Crystal	Space group	Case	Method	Remark	Result	experimental value
CaNi3O4	Pm-3n	-	MS-B86bl	-	density of states within about 0.4 eV of the Fermi level 0.302 states/eV per atom	-
TiNiAl2	Cmcm	-	MACE-MPA-0 (machine-learned potential)	without LO-TO splitting	highest zone-center phonon 345 cm-1	-
trigonal Ba$_3$SrNb$_2$O$_9$	P$\bar{3}$m1, #164	substitutional Na on the Ba site (12-fold site), 1 in 9	r2SCAN meta-GGA	-	computed widest gap near the Fermi level 3.253 eV; computed gap between filled and empty levels 0.000 eV	-
tetragonal Ag$_9$Cu	P4/mmm, #123	-	MS0	-	computed band gap 0.00 eV	-
tetragonal Ti$_4$VPd$_3$	P4/mmm, #123	neutral vacant Ti site (next to 8 Pd and 4 Ti), 32-atom cell, from the pure elements	PET-OMat-S (machine-learned potential)	-	formation energy 1.57 eV	-
ZnSn4	C2/c	neutral Sn vacancy, 30-atom cell, Sn-rich	HSE06 hybrid DFT	doubtful: it includes the strain energy of another functional's geometry	formation energy 0.17 eV	-
rhombohedral Sc$_4$Pd$_2$NiZn(11$\bar{2}$0) surface	R$\bar{3}$m, #166	6.9 Å film	DFT (PBEsol)	-	computed band gap 0.00 eV	-
cubic Ni$_3$CuO	Pm$\bar{3}$m, #221	neutral vacant O site, 40-atom cell	DFT (PBEsol)	-	mean outward shift of the defect site's first shell of neighbours -0.109 Å; largest shift of a host atom 0.109 Å	-
TiNb2WAl12	Cmm2	neutral C interstitial, 48-atom cell, from the pure elements	optB88-vdW	doubtful: it includes the strain energy of another functional's geometry	formation energy 1.33 eV	-
AgHg2AlSe4	I-42m	Zn substituting for Hg, 1 in 8	r2SCAN meta-GGA	-	lattice constant a 6.062 Å; lattice constant c 11.56 Å; mean distance from the doped site to its 4 nearest neighbours 2.478 Å; change in volume per atom -1.723 %	-
rhombohedral In$_3$Al$_5$P$_8$	R3m, #160	neutral vacant P site (site 6 of 8), 48-atom cell, from the pure elements	DFT-LDA	doubtful: it includes the strain energy of another functional's geometry	formation energy 4.42 eV	-
LiSrAs	Pnma	(010) surface, 11.2 Å film	r2SCAN meta-GGA	-	electron affinity 1.72 eV	-
monoclinic ZrSn$_3$Te$_4$S$_4$	P2/m, #10	-	HSE06+D3(BJ)	doubtful: it includes the strain energy of another functional's geometry	formation energy -0.56 eV/atom	-
rhombohedral Ba$_2$AuO$_2$Br(11$\bar{2}$0) surface	R$\bar{3}$m, #166	8.6 Å film	DFT (PBEsol)	-	surface energy 0.48 J/m2	-
monoclinic Na$_2$MnGeO$_4$	Pc, #7	substitutional Sb on the Mn site, 1 in 4	DFT (PBEsol)	doubtful: the moment doesn't fit the electron count, so bands are partly filled on this k-mesh	net spin moment of the cell 14.87 μB; largest spin moment on one atom 4.028 μB	-
MnCoO4	Imma	Cr substituting for Mn, 1 in 4	r2SCAN+rVV10	doubtful: it includes the strain energy of another functional's geometry	substitution energy 0.16 eV	-
hexagonal TaNbN$_2$	P$\bar{6}$2m, #189	neutral vacant Ta site (site 2 of 2), 36-atom cell	MVS	-	density of states within about 0.4 eV of the Fermi level 0.159 states/eV per atom	-
orthorhombic SiO$_2$	Ibam, #72	substitutional Se on the O site (site 1 of 2), 2.08% Se	HSE06 hybrid DFT	-	computed widest gap near the Fermi level 5.462 eV; computed gap between filled and empty levels 5.462 eV	undoped SiO2 (hexagonal, P3121): band gap 8.9 eV (direct)
monoclinic PdNiAu$_2$Sn$_4$	P2/m, #10	substitutional Al on the Sn site (6-fold site), 1 in 16	AM05	-	density of states within about 0.4 eV of the Fermi level 0.426 states/eV per atom	-
orthorhombic Nb$_6$Mo$_5$Co	Immm, #71	-	PET-OMat-S (machine-learned potential)	-	volume 16.6 Å³/atom	-
In7PdSb8	P-4m2	far pair	MACE-MPA-0+D3(BJ) (machine-learned potential)	-	interaction energy of the pair (negative for attraction) 0.190 eV	-
trigonal NbW$_4$CN$_4$	P3m1, #156	-	OFR2	-	density of states within about 0.4 eV of the Fermi level 0.388 states/eV per atom	-
monoclinic C$_3$N$_2$H$_4$I	C2/m, #12	2D slab, 2 layers	HSEsol	-	electron effective mass 4.85 m_e	-
NbMo$_2$Se$_4$Te$_2$	-	2D slab	DFT (PBEsol)	-	density of states within about 0.4 eV of the Fermi level 0.439 states/eV per atom	-
tetragonal SrY$_2$Sn$_9$	P4/mmm, #123	neutral vacant Sn site (site 3 of 4), 24-atom cell, from the pure elements	HSE06 hybrid DFT	doubtful: it includes the strain energy of another functional's geometry	formation energy 0.74 eV	-
tetragonal Sr$_3$BiS$_4$(100) surface	I4/mmm, #139	9.0 Å film	r2SCAN meta-GGA	-	mean distance to the nearest neighbour 2.928 Å; distance between the film's outermost nuclei 6.036 Å; shortest distance between two atoms 2.891 Å	-
orthorhombic CaPtGe(100) surface	Imm2, #44	10.8 Å film	PET-OMAD-S (machine-learned potential)	-	surface energy 1.09 J/m2	-
CaFe2C2	Fddd	-	HSE06 hybrid DFT	doubtful: it includes the strain energy of another functional's geometry	formation energy 0.44 eV/atom	-
monoclinic CaPS$_3$	C2/m, #12	-	HSE06+D3(BJ)	-	computed smallest direct gap 3.626 eV; median energy of the optical transitions 7.386 eV	-
CeGa2	P6/mmm	neutral Ga vacancy, 24-atom cell	DFT (PBEsol)	-	mean outward shift of the defect site's first shell of neighbours -0.149 Å; largest shift of a host atom 0.149 Å	-
tetragonal Ca$_5$GaGe$_2$	I4/mcm, #140	substitutional Si on the Ge site, 1 in 8	r2SCAN meta-GGA	-	density of states within about 0.4 eV of the Fermi level 0.596 states/eV per atom	-
hexagonal NaBC	P6$_3$/mmc, #194	substitutional Ge on the B site, 1 in 18	rev-vdW-DF2	-	computed widest gap near the Fermi level 0.859 eV; computed gap between filled and empty levels 0.000 eV	-